[DFT-PBEsol] BiSb₃TeSe₅, sheet: energy of mixing from BiSb3Te6 and BiSb3Se6 as such sheets = 18.75 meV/atom